Calculated properties

rev-vdW-DF2//r2SCAN+rVV10 run on (110) surface of silicon with every outermost atom terminated by a single hydrogen atom, etch step (*Si)(*SiH)2SiBr + HBr(g) → (*Si)(*SiH)SiBr2 + *SiH2 (HBr breaking the Si-Si chain bond), 1.25 nm² cell (remark: not checked against measurements) finished: binding energy of the reactant to the surface (negative if bound) = -0.23 eV, E(product) − E(separated reactants) = 1.03 eV
rev-vdW-DF2 run on surface reaction CH3CH(CH3)NCCH3_ads → CH3CH(CH2)NCCH3_ads + H_ads on CoSi2(110), Co/Si termination (remark: this method missed its lab check) finished: transition-state energy relative to the adsorbed reactant = 0.86 eV
HSE06//r2SCAN+rVV10 run on rearranged bare β-Si3N4(0001) after hydrogen adsorption to a coverage of 12.0 nm⁻², reaction H(g) → H(surface), 1.50 nm² cell (remark: not checked against measurements; a rebuilt layer, which a real surface needn't reach; its edge-sharing tetrahedra may be unusually reactive) finished: average reaction energy from zero to this coverage = -3.55 eV
DFT (r2SCAN) run on cubic Al1 Ir1 (space group Pm-3m, no. 221), free-standing 2 nm diameter [111] nanowire, 122 atoms per repeat, as Al61Ir61 (remark: this method missed its lab check on elements' work functions) finished: work function = 4.99 eV
DFT (r2SCAN) run on Mn substituting for Al at the Σ7 (321)[-111] symmetric tilt grain boundary in CsCl-type RuAl, 3.0 solute atoms per nm² (remark: the solute's site lies off the boundary plane) finished: minimum Mn-Ru distance = 2.50 Å, minimum Mn-Al distance = 2.72 Å, net atomic charge of the Mn solute from Bader analysis = 0.64 e, expansion normal to the boundary relative to the clean boundary = -0.03 Å, magnetic moment of the Mn solute = 3.22 μ_B
RPBE//r2SCAN+rVV10 run on otherwise clean Ge(001)-2×1 with an in-plane strain of +1.5%, reaction SiH2Cl* → SiH2* + Cl* (decomposition of an adsorbed fragment; the group's Cl moves to a surface Ge atom that is three or more bonds from its site, and its Si atom bonds to a surface Ge atom that is two bonds from its site) at the two atoms of one dimer (Ge-SiH2Cl and Ge-Cl), 2.64 nm² cell (remark: not checked against measurements) finished: reaction energy to the product at the most stable site found = 0.17 eV
DD-PBE0 on HSE06 geometries run on monoclinic gallium(III) oxide, (Li_Ga–Si_Ga) defect complex, charge +1, spin 1, on the Ga site with 4 O at a mean 1.84 Å and the Ga site with 4 O at a mean 1.84 Å, about C1 symmetry finished: summed spin population Σρ(Ga) = -0.04 electrons, summed spin population Σρ(Li) = 0.00 electrons, summed spin population Σρ(O) = 2.04 electrons, summed spin population Σρ(Si) = 0.00 electrons
PBEsol ΔSCF on r2SCAN+rVV10 geometries run on hydroxylated α-Al2O3(0001), with 15.3 bridging OH per nm², Ta atom (in Cl3Ta; bonded to 3 Cl, and to 3 O of the surface) of the adsorbed product of the step O-H* + O-TaCl4* → (O)2TaCl3* + HCl (earlier: TaCl5 binds at O-H and loses Cl as HCl), coverage 0.73 per nm² (remark: its lab check passed, but had no case like this; its calibration, in a metal, may not carry over; the product may have lower forms; less sure for a transition metal in a compound) finished: Ta 4f7/2 core-level binding energy (CLBE, from the surface's pre-adsorption vacuum level, aligned to one measured peak) = 30.00 eV
PBE0-D4//rev-vdW-DF2 run on gaseous V2(OiPr)8 in the saturated vapor over solid V2(OiPr)8, molecular crystal, space group P-1, 1 formula unit per primitive cell (remark: the same calculation in rev-vdW-DF2 missed its lab check on differences between like compounds; melting and decomposition are ignored; this method overstates metal-organics' vapor pressures, on average over tenfold) finished: mole fraction x at the 1 Torr vapor-pressure temperature = 2.7e-05
LAK on r2SCAN geometries run on amorphous In-Ga-Zn-O (In:Ga:Zn = 2:3:1), O atom (bonded to 2 In and 1 Ga; 3.62 Å from the defect) at interstitial H (charge -1; as a hydroxyl; nearest metals Zn at 2.3 Å, Zn at 2.4 Å, Ga at 2.5 Å, Ga at 2.6 Å and Zn at 2.7 Å) (remark: such values missed their lab check; a learned potential made the glass; metals trap two of the electrons, and in HSE06 such forms are almost never as stable as charge +1) finished: ¹⁷O quadrupolar coupling constant C_Q = 5.06 MHz
DD-r2SCAN run on zinc-blende cadmium telluride (space group F-43m, no. 216), Os_Cd, net spin 0 μB at charge +2 and 1 μB at charge +1 finished: E(2+/+) - E_VBM = 0.54 eV, E_CBM - E(2+/+) = 1.26 eV
RPBE run on cubic copper iodide (CuI) (space group F-43m, no. 216), in shear on (111) along [11-2], other stresses relaxed finished: shear force per unit deformed area at 21% shear strain = 1.58 GPa, shear force per unit deformed area at 24.5% shear strain = 1.72 GPa, shear force per unit deformed area at 28% shear strain = 1.84 GPa, shear force per unit deformed area at 31.5% shear strain = 1.93 GPa, shear force per unit deformed area at 35% shear strain = 1.99 GPa, shear force per unit deformed area at 36.8% shear strain = 2.00 GPa
RPBE run on oxygen diffusion along the CSL heterointerface of Cu(111) and N-terminated TaN(0001) in the WC structure, matched at 4:3 surface cells, rotated by 30°, TaN strained by -0.6% and -0.6% (remark: the same calculation in r2SCAN missed its lab check; an idealized interface) finished: sum of migration energy along [-101] and any defect formation energy = 0.68 eV, sum of migration energy along [1-21] and any defect formation energy = 0.68 eV, change in diffusion activation energy from bulk to boundary (direction of lowest activation energy) = 0.21 eV, ΔQ + E_seg for the direction of lowest activation energy, with ΔQ = Q_gb − Q_bulk = -0.14 eV
HSE06 on r2SCAN geometries run on In-Zn-O in the amorphous phase (In:Zn at. ratio 2:1), O atom (bonded to 3 In; 3.35 Å from the defect) at an O vacancy holding two H (charge 0; as two H on metals; the missing O was bonded to 4 In; nearest metals In at 1.7 Å, In at 2.4 Å, In at 2.4 Å, In at 2.8 Å and Zn at 3.7 Å) (remark: such values missed their lab check; a learned potential made the glass; includes a lasting rearrangement of the glass) finished: ¹⁷O quadrupolar coupling constant C_Q = 6.45 MHz
harmonic transition-state theory on RPBE//rev-vdW-DF2 run on reaction Ni(CH3CH(CH3)NCHCHNC(CH3)CH3)(iPr-dad)* → Ni(iPr-dad)* + CH3CH(CH3)NCHCHNC(CH3)CH3* on Ni(111), iPr-dad: 1,4-diisopropyl-1,4-diazabutadiene (remark: close to its periodic image, so may depend on the cell's size; the saddle has no imaginary mode on a rigid slab) finished: log10 k_fwd (s⁻¹) at 200 °C = 2.4, log10 k_fwd (s⁻¹) at 300 °C = 4.3, log10 k_fwd (s⁻¹) at 400 °C = 5.6
DFT (r2SCAN) run on orthorhombic zirconium disilicide (ZrSi2) (space group Cmcm, no. 63), cleavage on the (101) plane, C49 structure, axes c < a < b, a cut that shares one atomic plane's atoms between the two sides, with Si outermost on one side and Zr and Si on the other (remark: this cut was chosen for its relaxed work, and a flat one may break fewer bonds) finished: cleavage stress σ at an opening of 0.15 Å (unrelaxed) = 14.0 GPa, cleavage stress σ at an opening of 0.3 Å (unrelaxed) = 21.7 GPa, cleavage stress σ at an opening of 0.45 Å (unrelaxed) = 25.0 GPa, cleavage stress σ at an opening of 0.56 Å (unrelaxed) = 25.5 GPa, cleavage stress σ at an opening of 0.6 Å (unrelaxed) = 25.5 GPa, cleavage stress σ at an opening of 0.8 Å (unrelaxed) = 23.4 GPa
RPBE on rescaled r2SCAN geometries run on RuO2 (space group P42/mnm), interstitial F, under 1 bar each of HF and H2, if no compound forms (remark: not checked against measurements; run without spin, though r2SCAN would give the crystal moments) finished: log₁₀ c_eq (dissolved F atoms per host atom, T = 100 °C) = -70.4, log₁₀ c_eq (dissolved F atoms per host atom, T = 400 °C) = -40.9, log₁₀ c_eq (dissolved F atoms per host atom, T = 800 °C) = -27.1
RPBE//r2SCAN+rVV10 run on hydroxylated (101) surface of α-cristobalite SiO2, 4.9 OH nm⁻², all single silanols, reaction O-Hf(C5H5)(NMe2)2* + N2H4 → O-Hf(C5H5)(NMe2)(NHNH2)* + HNMe2 (co-reactant's ligand exchange; following O-H* + HfCp(NMe2)3 → O-Hf(C5H5)(NMe2)2* + HNMe2; the grafted Hf is bonded to one O of the surface), 1.63 nm² cell (remark: not checked against measurements) finished: binding energy before reaction (negative if bound) = -0.32 eV, E_rxn (separated products vs. separated reactants) = -0.48 eV, reaction energy excluding product desorption (separated reactants to adsorbed products) = 0.31 eV, desorption energy E_des (gaseous product) = -0.80 eV
DFT (r2SCAN) run on phosphorus diffusion along the (20-21)[1-210] symmetric tilt grain boundary in hexagonal close-packed ruthenium (remark: this method missed its lab check) finished: energy change on segregation from the lowest-energy site in bulk Ru (negative if energetically favourable) = -1.37 eV
r2SCAN ΔSCF on r2SCAN+rVV10 geometries run on hydroxylated wurtzite ZnO(0001), with 5.6 bridging OH per nm², surface Zn atom (bonded to 4 O, and to Cl of the adsorbate; 1.0 Å below the adsorbate-free surface's top heavy atom) beside intact adsorbed BCl3, coverage 0.92 per nm² (remark: its lab check passed, but had no case like this; the slab has an unscreened polarization field; the slab's own field lowers the top's lines by roughly 0.2 eV against the substrate's; at best metastable, as a reacted form is lower; a bond of the surface opens) finished: Zn 2p3/2 relative binding energy (substrate line set to zero) = 0.06 eV, ΔBE_initial(Zn 2p3/2) vs. substrate peak = -0.34 eV
DFT (r2SCAN) run on anatase TiO2 (I41/amd) with Hf on 1.56% of the Ti sites (4.6×10²⁰ cm⁻³), periodic array of neutral dopants, at the undoped r2SCAN lattice, site symmetry -42m (remark: not checked against measurements) finished: mean NN distance d_NN of Hf = 2.036 Å, shortest bond length around Hf = 2.011 Å, largest distance from Hf to a nearest neighbor = 2.087 Å, Hf off-centering distance = 0.00 Å, mean undoped-host bond length at the substitution site = 1.951 Å
r2SCAN-D4//ωB97X-D3(BJ) run on the gas-phase protolysis MoF6 + CH3C(O)OH → Mo(CH3C(O)O)F5 + HF (remark: the same calculation in ωB97M-V missed its lab check on transition metals' reaction enthalpies) finished: H(products) − H(reactants) at 298 K = 33.3 kJ mol⁻¹
DFT (r2SCAN) run on N_O near the a-HfO2/a-InGaZn4O7 interface, 0.2 Å into the amorphous InGaZn4O7 from interface 2, at a site bonded to 2 Hf + 1 Zn (remark: one site in one model; one charge is only metastable; the glass itself may hold the carrier; includes a wider rearrangement of the stack; not converged with the cell's size; the same calculation in HSE06 missed its lab check) finished: ε(+3/+2) − E_VBM, a-InGaZn4O7 = 1.64 eV, ε(+3/+1) − E_VBM, a-InGaZn4O7 = 1.42 eV
ωB97X-D3(BJ) run on gas-phase protolysis PtH2(CH3)Cp + H2 → PtH3Cp + CH4 finished: Pt–C interatomic distance for the bond that reacts in the first reactant = 2.06 Å, Mayer bond order (MBO) of the reactive Pt–C bond in the first reactant = 0.91, atomic charge of Pt in the first reactant from Hirshfeld population analysis = 0.34 e, H-H bond length (reacting bond, second reactant) = 0.76 Å, Mayer bond order for the H-H bond of the second reactant that undergoes reaction = 1.00